Calculated properties

We ran r²SCAN+rVV10 on rhombohedral YTa$_{6}$Cl$_{18}$ [R$\bar{3}$] and found that its binding energy per atom relative to free atoms (SOC included) is 4.76 eV atom⁻¹.

When Ca4TaN4 [P-1] is calculated with r²SCAN, the binding energy per atom relative to free atoms (SOC included) is 5.19 eV atom⁻¹.